Calculated properties

| formula | symmetry | system | functional | remark | result |
|---|---|---|---|---|---|
| Ti substituting for Al at the (101)[010] symmetric tilt grain boundary in θ-CuAl2 | - | substituting on the most compressed Al site, one solute atom per 0.92 nm² | r²SCAN | not checked against measurements; a lower structure of the clean boundary exists | energy of the segregated solute minus that of the solute on a substitutional site in bulk CuAl$_{2}$ 0.49 eV |
| La-substituted wurtzite AlN (33.3% cation-site substitution) | - | (0001) monodomain film, in-plane biaxial strain -1%, a single quasi-random Al$_{32}$La$_{16}$N$_{48}$ configuration | r²SCAN | the same calculation in r2SCAN+rVV10 missed its lab check | effective d$_{33}$ of a film clamped by its substrate, along the film normal 3.83 pm/V |
| H loss from cyclo[C(CHCH)CHCHCHCH]* to the surface, giving cyclo[C(CHCH)CCHCHCH]* + H*, on Rh(211) | - | - | harmonic transition-state theory on RPBE//rev-vdW-DF2 | - | lg(k$_{fwd}$/s⁻¹) at 200 °C 4.8; lg(k$_{fwd}$/s⁻¹) at 300 °C 6.3; lg(k$_{fwd}$/s⁻¹) at 400 °C 7.4; log10 of the reverse rate constant in s⁻¹ at 300 °C, per site at unit coverages 7.3 |
| gaseous Fe(acnac)2 | - | acnac: 4-methylamino-3-penten-2-onato | ωB97M-V//PBE0-D3(BJ) | - | ground-state spin multiplicity 5 |
| the gas-phase reaction Hf(MeCp)2Me(OMe) + H2O → Hf(MeCp)2Me(OH) + MeOH | - | - | transition-state theory on ωB97M-V//PBE0-D3(BJ) | not checked against measurements; the barrier from the reactants' complex may be much higher | decadic logarithm of the rate per molecule (s⁻¹) at T = 200 °C with 100 Pa of the co-reactant -1.3; decadic logarithm of the rate per molecule (s⁻¹) at T = 300 °C with 100 Pa of the co-reactant -0.8; decadic logarithm of the rate per molecule (s⁻¹) at T = 400 °C with 100 Pa of the co-reactant -0.5 |
| gas-phase NiH$_{2}$ fragmenting into NiH and atomic hydrogen | - | - | B2GP-PLYP-D3(BJ)//ωB97X-D3(BJ) | not checked against measurements; a ground state's spin is unsure; spin-contaminated | dissociation energy at 0 K 2.20 eV |
| hydrolysis of the Si–O bond of Si(OCH$_{2}$CH$_{3}$)$_{3}$-OCH$_{2}$CH$_{3}$ in aqueous solution | - | in pure water, 3 extra waters treated explicitly, direct reaction without adduct formation, not the most favorable pathway found | ωB97M-V/C-PCM//B3LYP-D4 | this method missed its lab check | Δ‡G at 25 °C (greatest increase from the reactants or any preceding local minimum) 111.3 kJ mol⁻¹ |
| CH$_{3}$CNCH$_{2}$* dissociation to CH$_{2}$CNCH$_{2}$* + H* on the NiSi(111) surface exposing both Ni and Si | - | - | harmonic transition-state theory on optB88-vdW//rev-vdW-DF2 | the same calculation in rev-vdW-DF2 missed its lab check on barriers | lg(k$_{fwd}$/s⁻¹) at 200 °C 1.3; lg(k$_{fwd}$/s⁻¹) at 300 °C 3.3; lg(k$_{fwd}$/s⁻¹) at 400 °C 4.7 |
| NH$_{3}$ on unpassivated, bare Pd(111) | - | molecular adsorption, coverage 0.95 nm⁻² | RPBE | - | d$_{min}$(N_ads-Pd_surf) 2.21 Å |
| the product complex of the gas-phase reaction WF6 + Si(OOH)(OSiH3)3 → W(OOSi(OSiH3)3)F5 + HF | - | singlet; second reactant: a molecular model of a hydroperoxide; surface modeled: silica | ωB97X-D3(BJ) | - | relative entropy at 298 K and 1 bar (vs. separated reactants) -167.1 J/(mol K); r_W–O (extra reactant–reactant bond) 2.07 Å; bond order (Mayer) of the additional W···O bonding interaction between the reactants 0.49; Hirshfeld charge of the first reactant fragment -0.18 e |
| Hf$_{0.5}$Zr$_{0.5}$O$_{2}$:Ba (Pca2₁, 9.38% cation-site substitution, 4.69% of O sites vacant for charge balance) | - | fully relaxed, one Zr$_{15}$Hf$_{14}$Ba$_{3}$O$_{61}$ special quasirandom structure (SQS), single-domain, x_1 along the long axis and x_3 along P, with P referenced to fluorite | r2SCAN+rVV10 | not checked against measurements; a more distorted form of the stress-free polar phase is lower | piezoelectric strain coefficient d$_{33}$ -5.5 pm/V; piezoelectric strain coefficient d$_{31}$ 5.4 pm/V; piezoelectric strain coefficient d$_{32}$ -9.9 pm/V; piezoelectric strain coefficient d$_{15}$ -2.1 pm/V; piezoelectric strain coefficient d$_{24}$ 3.7 pm/V; substrate-clamped piezoelectric response d33,f along c -6.45 pm/V |
| reaction MoHF(g) + e⁻ → MoF⁻(g) + H(g) | - | - | CCSD(T)//ωB97X-D3(BJ) | not checked against measurements; a ground state's spin is unsure | thermodynamic threshold (T = 0 K) 1.62 eV |
| 2×1-reconstructed Si(100) slab with both atoms of every dimer singly Cl-terminated | - | C atom (in C2H5; bonded to 2 H and C, and to Si of the surface) of reacted GaEt3 (split into C4H10ClGa (with Cl from the slab, with no bond to the surface) and C2H5 (on Si)), adsorbed at an areal density of 0.85/nm² | PBEsol ΔSCF on r2SCAN+rVV10 geometries | its lab check passed, but had no case like this; other products may be lower | C 1s core-electron binding energy (CEBE) from the adsorbate-free substrate's vacuum level on a scale anchored to one measured line 289.21 eV |
| monoclinic HfO2 | P21/c | N on O's site next to a vacancy of O, charge -1, on the O site with 4 Hf at 2.14 to 2.25 Å, atom: Hf with 5 O at 2.06 to 2.23 Å and 1 N at 2.14 Å, 2.1 Å from the defect | r2SCAN ΔSCF | such values missed their lab check, which had only other elements; the frozen core may make Hf's shifts 10 to 20% too large | Hf 4f BE shift vs. pristine crystal -1.15 eV; initial-state component of the hafnium 4f XPS chemical shift, referenced to the defect-free host -0.69 eV; final-state contribution to the Hf 4f core-level shift relative to the perfect crystal -0.46 eV |
| SiH$_{3}$(NiPr$_{2}$) adsorbate on non-crystalline SiO$_{2}$ with an areal density of 4.1 OH groups per nm² | - | molecular adsorption, coverage 0.69 nm⁻² | r2SCAN+rVV10 | one small patch, and a learned potential made the glass; the surface is metastable, as it has a lower form; at best metastable, as a reacted form is lower in r2SCAN+rVV10 | substrate deformation energy E$_{def}$,sub 0.16 eV; adsorbate deformation energy 0.13 eV; ΔE$_{int}$ of the deformed adsorbate and slab -1.17 eV; E$_{ads}$,nl (nonlocal dispersion part of the adsorption energy) -0.39 eV |
| isolated neutral Be–Na atom pair | - | lowest electronic state found, relative to the separated-atom limit | scalar-relativistic CCSD(T) | not checked against measurements | interaction energy at a separation of 1.2 Å 8.902 eV; interaction energy at a separation of 1.3 Å 7.004 eV; interaction energy at a separation of 1.4 Å 5.579 eV; interaction energy at a separation of 1.5 Å 4.448 eV; interaction energy at a separation of 1.6 Å 3.528 eV; interaction energy at a separation of 1.8 Å 2.176 eV |
| amorphous InGaZnO4 | - | Ga atom (bonded to 4 O at 1.80 to 1.88 Å) (the 3rd highest in coupling of 3 such), defect-free, quenched sample 3 | LAK on r2SCAN geometries | such values missed their lab check; a learned potential made the glass | ⁷¹Ga quadrupole coupling C_Q (eQV_zz/h) -12.9 MHz |
| amorphous mixed oxide of indium, gallium and zinc in the atomic proportions 2:1:3 | - | metal with a share of the trapped electrons at an O vacancy holding one H (charge -1; with two electrons trapped on metals) | HSE06 on r2SCAN geometries | such values missed their lab check, which had only other elements; a learned potential made the glass; some sites may ionize in a larger cell; some sites include a lasting rearrangement of the glass; most sites are probably less stable than at charge +1 | average absolute ¹¹⁵In quadrupole coupling constant C_Q over 8 sites occupied by In 367 MHz; ¹¹⁵In C_Q magnitude (min. of 8 In sites) 237 MHz; maximum magnitude of the ¹¹⁵In quadrupolar coupling constant C_Q over 8 In sites 595 MHz; 1σ width of the distribution of indium-115 quadrupolar coupling (C_Q) magnitudes over 8 In sites 127 MHz |
| bare Co(0001) | - | surface Co atom (bonded to 9 Co, and to C and O of the adsorbate; level with the adsorbate-free surface's top heavy atom; one of 3 alike) beside intact adsorbed Mo(CO)6, coverage 1.19 per nm² | r2SCAN on r2SCAN+rVV10 geometries | at best metastable, as a reacted form is lower | ground-state QTAIM charge of Co 0.17 e; atoms-in-molecules (AIM) charge on Co with the core vacancy present and its charge counted 0.05 e; on-site spin magnetic moment μ$_{s}$ of Co (ground state, no core hole) 1.70 Bohr magnetons; m$_{spin}$ at the Co site (core hole present) 0.44 Bohr magnetons |
| isolated neutral Ta–Pt atom pair | - | lowest electronic state found, relative to the separated-atom limit | scalar-relativistic r2SCAN | not checked against measurements; lacks spin-orbit coupling, which matters here | interaction energy at a separation of 1.8 Å -0.538 eV; interaction energy at a separation of 2 Å -4.340 eV |
| wurtzite ZnO | - | Sn$_{\mathrm{Zn}}$ defect, charge +1, spin 1/2, about C3v symmetry, nucleus: O with 1 Sn at 2.02 Å and 3 Zn at 2.04 Å, 2.02 Å from the atom with the most spin, mean of 4 alike | HSE | probably depends on the cell's size | net p-electron spin within the atom's projector augmented-wave sphere 0.040 electrons |
| gas-phase reaction Ir(hfac)(CO)2 → Ir(CF3)(CO)2 + CF3C(O)CHCO | - | hfac: hexafluoroacetylacetonate | ωB97M(2)//PBE0-D3(BJ) | not checked against measurements | 298 K enthalpy of reaction 292.6 kJ mol⁻¹ |
| amorphous phase of OsAl | - | generated by melt quenching | LDA on PBEsol geometries | a learned potential made the glass | DOS at E$_{F}$ 0.58 states/(eV atom); energy above the Pm-3m crystal 0.309 eV/atom |
| [Ga(CH$_{3}$N$_{5}$)(OH)(H$_{2}$O)$_{4}$]2+ (solvent: water) | - | octahedral, singlet, ligand bound by 1 ring N, protonated at ring N; ligand, in any protonation state: 5-aminotetrazolate | ωB97M-V/SMD//B3LYP-D4 with no outer waters | - | HOMO energy -9.851 eV; LUMO energy (may be a diffuse state) 0.285 eV; continuum-model energy of solvation -895.6 kJ mol⁻¹; dipole moment in the center-of-mass frame 10.34 D |
| isolated Cu adatom on Mo(110) with 25% Pd in the top layer | - | - | r2SCAN+rVV10 | this method missed its lab check on metal adatoms; the added element's arrangement is assumed | adatom adsorption energy E$_{ads}$ (gas-phase atom as zero, negative if bound) -3.739 eV |
| bare Ir(111) following fluorine adsorption, 3.9 × 10¹⁴ cm⁻² F added | - | removal of one surface atom as IrF(g), lateral cell area of 0.76 nm² | RPBE//r2SCAN+rVV10 | not checked against measurements; an upper bound | minimum removal energy over the sites sampled, any ligands coming from the surface 6.71 eV |
| a-Ta$_{2}$O$_{5}$ with a surface OH coverage of 4.7 per nm² | - | tetrakis(ethylmethylamido)hafnium adsorbed, 1.27 nm² periodic slab, gas held at 10 Pa | transition-state theory on ωB97M-V//r2SCAN+rVV10 | not checked against measurements; crowded by its periodic images; one patch of a glass that a learned potential made; the slab has a lower form | log10(θ) at adsorption-desorption equilibrium for the intact molecule, 250 °C, reactions ignored 0.0 |
| ethylcyclopentadienyl adlayer on the mixed Co/Si-terminated CoSi(100) surface | - | simulation cell of 1.56 nm² in the surface plane | RPBE//rev-vdW-DF2 | not checked against measurements; at best metastable in rev-vdW-DF2 | average formation energy per adsorbate at a coverage of 5.1 nm⁻², relative to gas-phase CH$_{4}$ and H$_{2}$ 9.31 eV |
| the gas-phase reaction SnH3(NiPr2) → SnH2 + HNiPr2 | - | - | ωB97M-V//PBE0-D3(BJ) | not checked against measurements | molar enthalpy of reaction, Δ_rH_m, at 298 K 58.0 kJ mol⁻¹; Δ$_{r}$G (298 K, 1 bar) 9 kJ mol⁻¹; Δ$_{r}$G (500 K, 1 bar) -25 kJ mol⁻¹; Δ$_{r}$G (700 K, 1 bar) -57 kJ mol⁻¹ |
| beta-Si$_{3}$N$_{4}$ | - | P$_{\mathrm{N}}$ defect, N site with 3 Si ligands, mean bond length 1.73 Å, net spin moment 0 μB when the charge is +2 and 1 μB when it is +1 | r²SCAN | one charge is never the lowest (negative U); such energies were too low in their lab check | photon energy of vertical emission on electron capture at charge +2, if radiative 2.06 eV; vertical hole photoionization energy of the defect in charge state +2 2.93 eV |
| aqueous equilibrium [ZrCl(OH)(H2O)6]²⁺ + Cl⁻ + H⁺ ⇌ [ZrCl2(H2O)6]²⁺ + H2O | - | - | LC-ωPBE-D3(BJ)/SMD//B3LYP-D4 with no outer waters and a literature proton hydration energy | not checked against measurements, and ωB97M-V/SMD's mean absolute error on binding constants is 8.1 log units | decadic logarithm of K$_{eq}$ at 25 °C 3.4 |
| H-covered Ge(001)-2×1 | - | reaction SiCl2(g) + H* → SiHCl2* (insertion in a surface bond) at a surface Ge atom, 2.56 nm² slab cell | transition-state theory on rev-vdW-DF2//r2SCAN+rVV10 | not checked against measurements | log10(rate/s⁻¹) per free site from the gas at 1 Torr, 300 °C 0.8; log10(rate/s⁻¹) per free site from the gas at 1 Torr, 400 °C 0.9; log10(rate/s⁻¹) per free site from the gas at 1 Torr, 500 °C 1.0; log10(k/s⁻¹) from the adsorbed state at 300 °C 7.1; log10(k/s⁻¹) from the adsorbed state at 400 °C 7.9; log10(k/s⁻¹) from the adsorbed state at 500 °C 8.6 |